Simulation summary

Np2Pt2In (P4/mbm)
functional: DFT-PBEsol
magnetization M: 1.44 μB/atom